Computed values

zinc blende InP in F-43m, hydrogen-beryllium pair (H(i)–Be(In)), charge 0, C3v symmetry, local vibrational mode: the 5th highest of 7 found about its light atoms, in a phonon gap by r2SCAN (remark: its lab check passed, but had no case like this; further local modes may be missing) → ω_harm 262 cm^-1
Si(100)-(2×1), with one H on each dimer atom, reaction Si-H* + SiMe3(NMe2) → Si-SiMe3* + HNMe2 (SiMe3(NMe2) = (dimethylamino)trimethylsilane), 1.18 nm² cell by r2SCAN+rVV10 (remark: this method missed its lab check on barriers) → energy barrier with respect to the adsorbed state 1.22 eV, transition-state energy relative to the separated reactants 0.77 eV
(100)-oriented Si0.5Ge0.5 (2×1 surface reconstruction, termination of 1 Cl/dimer atom), recoil ejection of GeCl from the surface, kick 25° from the outward normal at a random open azimuth to the group GeCl as a whole, which has 2 Ge-Ge and 1 Ge-Si bonds to the surface and whose Ge lies 2.05 Å below the highest atom, 1.22 nm² cell at 0 K, one trajectory after a recoil of 7.157 eV by r2SCAN molecular dynamics → net spin moment inside the atomic spheres of the GeCl at 184.56 fs 0.24 μB, net spin moment inside the atomic spheres of the GeCl at 228.28 fs 0.29 μB, net spin moment inside the atomic spheres of the GeCl at 272 fs 0.30 μB, net spin moment inside the atomic spheres of the GeCl at 315.72 fs 0.35 μB
MgCl2 surface with (10-14) orientation, reaction Mg* + TMEDA(g) → Mg(TMEDA)* (TMEDA = tetramethylethylenediamine) at a top Mg atom (originally bonded to 5 Cl), 1.56 nm^2 surface supercell by ωB97M-V//r2SCAN+rVV10 (remark: not checked against measurements) → ΔE_uptake of the ligand -1.79 eV
a-Al2O3 (7.2 OH/nm²), reaction O-[C3H9Si]* + MoCl5 → O-MoCl4* + [C3H9Si]Cl at a full inhibitor layer of (dimethylamino)trimethylsilane (bound by SiMe3(NMe2) + H* → SiC3H9* + C2H7N; 2.7 per nm²), 1.11 nm² supercell, gas pressure 10 Pa by transition-state theory on optB88-vdW//r2SCAN+rVV10 (remark: not checked against measurements; one patch of a glass that a learned potential made; the slab has a lower form; with estimated vibrations) → base-10 logarithm of the per-site net rate in s⁻¹ at 250 °C, assuming no competing reactions -8.3, base-10 logarithm of the per-site net rate in s⁻¹ at 400 °C, assuming no competing reactions -6.9, base-10 logarithm of the per-site net rate in s⁻¹ at 550 °C, assuming no competing reactions -5.9
ordered InAs0.25P0.75 in P-43m, chromium interstitial defect (Cr(i)), ordered alloy by DD-RSH-CAM (remark: a lower state may be missing; a further charge may be stable; this method missed its lab check) → lowest stable charge state 0.00 e
face-centered cubic Au, vacancy-assisted diffusion of substitutional ruthenium on gold sites, path: the lowest for long-range travel by PBEsol (remark: a rival form or path lies close; this method missed its lab check) → migration energy Em at ΔV/V0 = -1.5% (hydrostatic) 1.688 eV, migration energy Em at ΔV/V0 = +1.5% (hydrostatic) 1.540 eV, migration energy at +2% biaxial strain in the (111) plane for the most favorable orientation 1.597 eV, migration energy at -1% strain under uniaxial stress along [100], most favorable orientation 1.588 eV, migration energy at +1% strain under uniaxial stress along [100], most favorable orientation 1.546 eV
CH3OH* + O* -> CH3O* + OH* on Mo (110) by harmonic transition-state theory on optB88-vdW//rev-vdW-DF2 (remark: the same calculation in rev-vdW-DF2 missed its lab check on barriers; a lower minimum lies just before the saddle) → log10 of the forward rate coefficient in s⁻¹ per surface site at 200 °C, for unit coverages of the reactants 11.2, log10 of the forward rate coefficient in s⁻¹ per surface site at 300 °C, for unit coverages of the reactants 11.3, log10 of the forward rate coefficient in s⁻¹ per surface site at 400 °C, for unit coverages of the reactants 11.4
fluorinated monoclinic ZrO2(-111) surface at a F coverage of 18.0 nm⁻², ligand transfer F* + TiCl4 → Cl* + TiFCl3, which hands Cl to a top Zr atom (originally bonded to 5 F and 3 O), 1.33 nm^2 surface supercell by r2SCAN+rVV10 (remark: this method missed its lab check on barriers; a higher saddle may lie on the way; a lower path may exist; the starting site has a lower form; the surface is metastable, as it has a lower form) → reaction barrier with respect to the adsorbed reactant 0.83 eV, transition-state energy relative to the separated reactants -0.16 eV, reverse barrier from the adsorbed products 0.32 eV
HfSiO4 in the amorphous state, one H2O molecule, transition-state structure in the ring of 7 Si and 7 O forming one cell's limiting constriction, whose centre lies 2.25 Å from the nearest atom of the undistorted network, shortest contact 2.01 Å from guest H to host O by r2SCAN+rVV10 (remark: a learned potential made the glass; for the intact gas, which may also react with the glass; one of the path's saddles is unconfirmed, so the barrier may be too low; a lower path may be missing) → 7th highest harmonic vibrational wavenumber of the guest in the rigid glass 220 cm^-1, 8th highest harmonic vibrational wavenumber of the guest in the rigid glass 200 cm^-1
amorphous InGaZnO4, Zn atom (bonded to 4 O; 2.81 Å from the defect) at an O vacancy holding two H (charge +2; as one H on metal and a hydroxyl; the missing O was bonded to 3 In and 1 Zn; nearest metals In at 2.0 Å, In at 2.3 Å, In at 2.4 Å, Zn at 2.4 Å and Zn at 3.0 Å) by r2SCAN (remark: such values missed their lab check; a learned potential made the glass) → ⁶⁷Zn quadrupole coupling C_Q (eQV_zz/h) 28.1 MHz, η (EFG) 0.41
c-BN, carbon-on-boron substitution (C(B)), ground-state structure at each charge state q by HSE06 (remark: not checked against measurements) → relaxation volume in charge state +1 with the Fermi level at the valence band maximum -1.2 Å^3, defect relaxation volume in charge state +1 at EF = E_CBM -0.7 Å^3, strain derivative of the defect formation energy, dE_f/dε, for biaxial tension in the (001) plane, q = +1, EF at the VBM 49 meV/%, formation energy strain slope, uniaxial tension ∥ [110], q = +1, EF − E_VBM = 0 25 meV/%
amorphous In-Ga-Zn-O (In:Ga:Zn = 1:1:2), In atom (bonded to 6 O; 2.44 Å from the defect) at an O vacancy (charge +2; the missing O was bonded to 2 In and 2 Zn; nearest metals Zn at 2.0 Å, In at 2.4 Å, In at 2.4 Å, Zn at 3.0 Å and Ga at 3.4 Å) by r2SCAN (remark: not checked against measurements; a learned potential made the glass; includes a lasting rearrangement of the glass; without the cell's charged background, about 0.2 eV higher per unit of positive charge; with the core hole its sign may differ) → initial-state contribution to the In 1s binding energy shift from the average over In atoms in the defect-free film 0.71 eV, initial-state ΔBE(In 1s) vs. the same atom without the defect 0.31 eV
bare TiN(100), reaction HfCl4 → HfCl4* (between the inhibitors) at a full inhibitor layer of ethanol (bound by EtOH → C2H5O* + ½ H2; 6.7 per nm²), less one molecule per cell,, 1.78 nm² cell, gas at 10 Pa by transition-state theory on r2SCAN+rVV10 (remark: not checked against measurements; from a constrained structure, not a true saddle; the product can fall back, so it assumes a further step that takes 1 s; the top may be a constrained point on the way into the layer; with estimated vibrations) → base-10 logarithm of the per-site net rate in s⁻¹ at 150 °C, assuming no competing reactions 2.5, base-10 logarithm of the per-site net rate in s⁻¹ at 250 °C, assuming no competing reactions 1.9, base-10 logarithm of the per-site net rate in s⁻¹ at 350 °C, assuming no competing reactions 0.8
fragmentation Ta(NH)Cl5(a) → TaCl5(a) + NH(a) on (10-11)-oriented ε-TaN with nitrogen termination by harmonic transition-state theory on RPBE//rev-vdW-DF2 (remark: further bonds break past the saddle) → log10 of the rate constant of the forward reaction in s⁻¹ at 200 °C 2.1, log10 of the rate constant of the forward reaction in s⁻¹ at 300 °C 4.2, log10 of the rate constant of the forward reaction in s⁻¹ at 400 °C 5.6, log10 of the reverse rate coefficient in s⁻¹ per surface site at 300 °C, for unit coverages of the reacting species -7.6
W in Pm-3n, O at a vacancy trap site, most stable of the nonequivalent W vacancy sites by PBEsol on rescaled r2SCAN geometries (remark: not checked against measurements) → log10 of the vacancy concentration per host atom required to trap 50% of the O at 100 °C -23.2, log10 of the vacancy concentration per host atom required to trap 50% of the O at 400 °C -13.1, log10 of the vacancy concentration per host atom required to trap 50% of the O at 800 °C -8.4